Calculated properties

## NbTiC₂ (Pmmn)
PET-OMAD-S (machine-learned potential) results
lowest zone-center optical phonon frequency (negative if imaginary): 167.7 1/cm

## ordered Sn₀.₁₂₅Si₀.₈₇₅ (P3m1)
PBEsol results
lowest zone-center optical phonon frequency (negative if imaginary): 56.19 1/cm
Tr(κL)/3 at room temperature: 34.13 W/mK
κL (⊥ c, 300 K): 44.35 W/mK
orientation-averaged phonon thermal conductivity at room temperature for isotopically pure material: 36.42 W/mK

## silicon carbide (Imm2)
GFN1-xTB (tight binding) results
lowest zone-center optical phonon frequency (negative if imaginary): 294.1 1/cm

## HfZrCTe (P6̄m2)
PBEsol results
lowest zone-center optical phonon frequency (negative if imaginary): 76.21 1/cm
phonon resistivity ρph perpendicular to c at room temperature: 13.00 micro-ohm cm
ρph(300 K) along c: 18.23 micro-ohm cm
electron-phonon coupling constant λ: 0.159
electron MFP at room temperature: 19.36 nm

## Sn2Bi2STe4 (R3m)
r²SCAN+rVV10 results
lowest zone-center optical phonon frequency (negative if imaginary): 24.98 1/cm

## LuCu₄In (F4̄3m)
r2SCAN results
lowest zone-center optical phonon frequency (negative if imaginary): 115.0 1/cm

## Ba₃Ca₃Bi₂SbH₃ (R32)
HSE06 results
lowest zone-center optical phonon frequency (negative if imaginary): 37.89 1/cm

## CuNiIn3 (P3m1)
PET-OMat-S (machine-learned potential) results
lowest zone-center optical phonon frequency (negative if imaginary): 83.09 1/cm

## RuNi2Cu (P-6m2), -0.5% biaxial strain in the (11-20) plane
PBEsol results
lowest zone-center optical phonon frequency (negative if imaginary): 100.6 1/cm

## Sn2SiGe5 (Cm), +1% biaxial strain in the (001) plane
GFN1-xTB (tight binding) results
lowest zone-center optical phonon frequency (negative if imaginary): 35.77 1/cm

## HfRu₂Si₂ (I4/mmm)
HSE06 results
lowest zone-center optical phonon frequency (negative if imaginary): 95.90 1/cm

## ordered SnSe₀.₅S₀.₂₅Te₀.₂₅ (Cmmm), on the lattice of Pb4Se2STe
PBEsol results
lowest zone-center optical phonon frequency (negative if imaginary): -62.62 1/cm